| formula | space group | theory | formation energy [eV atom⁻¹] |
|---|---|---|---|
| NbW2Al6 | C222 | MACE-MPA-0 (machine-learned potential) | -0.14 |